Formula, Space group, Theory, Volume [Å³ per atom]
V₂AlC (vanadium aluminum carbide), R3̄m, GGA-PBEsol, 11.9
AsSe₂Y₃, C2/m, GGA-PBEsol, 23.3